{"compound": "Nb₂ScN₂", "space_group": "P-3m1, No. 164", "method": "r2SCAN+D4", "computed band-gap energy [eV]": 0.0}